DFT results

1. triclinic C$_{12}$H$_{14}$ClN$_{5}$O$_{2}$S (No. 2): r2SCAN+rVV10 electrons per atom (filled shells, N 2p) 3.3, band centre from the valence band top (filled shells, N 2p) -5.23 eV, electrons per atom (filled shells, S 3p) 4.4, band centre from the valence band top (filled shells, S 3p) -1.54 eV, electrons per atom (filled shells, Cl 3p) 5.1, band centre from the valence band top (filled shells, Cl 3p) -3.55 eV
2. triclinic La$_{2}$CuRuO$_{6}$ (No. 2): r2SCAN+U electrons per atom (filled shells, La 5d) 1.1, band centre from the valence band top (filled shells, La 5d) -4.36 eV, electrons per atom (filled shells, La 4f) 0.2, band centre from the valence band top (filled shells, La 4f) -3.43 eV, electrons per atom (filled shells, Cu 3d) 9.3, band centre from the valence band top (filled shells, Cu 3d) -4.23 eV
3. monoclinic La$_{3}$Pt$_{4}$Ge$_{6}$ (No. 11): r²SCAN electrons per atom (filled shells, Ge 4s) 1.4, band centre from the Fermi level (filled shells, Ge 4s) -8.83 eV, electrons per atom (filled shells, Ge 4p) 2.7, band centre from the Fermi level (filled shells, Ge 4p) -3.37 eV
4. LaRhZn (P-62m): r²SCAN electrons per atom (filled shells, Zn 3d) 10, band centre from the Fermi level (filled shells, Zn 3d) -7.22 eV
5. BaPd2P (I41/amd): r2SCAN+rVV10 electrons per atom (filled shells, Ba 5p) 6.0, band centre from the Fermi level (filled shells, Ba 5p) -13.71 eV, electrons per atom (filled shells, Pd 4d) 9.4, band centre from the Fermi level (filled shells, Pd 4d) -2.93 eV, electrons per atom (filled shells, P 3p) 4.1, band centre from the Fermi level (filled shells, P 3p) -2.96 eV
6. monoclinic RuIr$_{2}$Te$_{6}$ (No. 12): r²SCAN electrons per atom (filled shells, Ru 4d) 7.5, band centre from the Fermi level (filled shells, Ru 4d) -2.36 eV, electrons per atom (filled shells, Ir 5d) 8.0, band centre from the Fermi level (filled shells, Ir 5d) -3.03 eV, electrons per atom (filled shells, Te 5s) 1.8, band centre from the Fermi level (filled shells, Te 5s) -11.96 eV
7. monoclinic Ba$_{6}$BiSb$_{2}$I$_{3}$ (No. 12): r2SCAN+rVV10 electrons per atom (filled shells, Sb 5s) 1.8, band centre from the valence band top (filled shells, Sb 5s) -7.39 eV, electrons per atom (filled shells, Sb 5p) 5.0, band centre from the valence band top (filled shells, Sb 5p) -0.57 eV, electrons per atom (filled shells, I 5p) 5.7, band centre from the valence band top (filled shells, I 5p) -3.86 eV
8. triclinic La$_{4}$Ni$_{3}$FeO$_{12}$ (No. 2): r2SCAN+U electrons per atom (filled shells, Fe 3d) 5.6, band centre from the Fermi level (filled shells, Fe 3d) -6.41 eV, electrons per atom (filled shells, O 2p) 4.9, band centre from the Fermi level (filled shells, O 2p) -3.08 eV
9. monoclinic ruthenium tetraphosphide (RuP$_{4}$) (No. 15): r²SCAN electrons per atom (filled shells, Ru 4d) 7.4, band centre from the valence band top (filled shells, Ru 4d) -2.70 eV, electrons per atom (filled shells, P 3p) 3.3, band centre from the valence band top (filled shells, P 3p) -4.72 eV
10. orthorhombic Cs$_{2}$MnPo$_{2}$ (No. 72): r2SCAN+rVV10 electrons per atom (filled shells, Cs 5p) 6.0, band centre from the valence band top (filled shells, Cs 5p) -8.74 eV, electrons per atom (filled shells, Mn 3d) 5.4, band centre from the valence band top (filled shells, Mn 3d) -2.75 eV, electrons per atom (filled shells, Po 6p) 5.1, band centre from the valence band top (filled shells, Po 6p) -1.20 eV
11. triclinic C$_{10}$H$_{9}$ClO$_{2}$ (No. 2): r2SCAN+rVV10 electrons per atom (filled shells, Cl 3p) 5.1, band centre from the valence band top (filled shells, Cl 3p) -3.12 eV
12. monoclinic RhPtSb$_{4}$ (No. 14): r²SCAN electrons per atom (filled shells, Sb 5p) 3.2, band centre from the Fermi level (filled shells, Sb 5p) -2.96 eV
13. monoclinic Ba$_{2}$AsTe$_{5}$ (No. 8): r2SCAN+rVV10 electrons per atom (filled shells, Te 5s) 1.9, band centre from the Fermi level (filled shells, Te 5s) -11.06 eV, electrons per atom (filled shells, Te 5p) 4.6, band centre from the Fermi level (filled shells, Te 5p) -2.61 eV
14. RbK2VF5 (Immm, no. 71): r2SCAN+U electrons per atom (filled shells, F 2p) 5.7, band centre from the valence band top (filled shells, F 2p) -5.74 eV
15. alpha-KHF2 (I4/mcm): r²SCAN electrons per atom (filled shells, K 3p) 6.0, band centre from the valence band top (filled shells, K 3p) -9.03 eV, electrons per atom (filled shells, H 1s) 0.3, band centre from the valence band top (filled shells, H 1s) -4.55 eV, electrons per atom (filled shells, F 2p) 5.7, band centre from the valence band top (filled shells, F 2p) -0.83 eV
16. Li2UPuF8 (I-4): r2SCAN+U electrons per atom (filled shells, Pu 5f) 5.2, band centre from the valence band top (filled shells, Pu 5f) -2.11 eV, electrons per atom (filled shells, F 2p) 5.6, band centre from the valence band top (filled shells, F 2p) -6.90 eV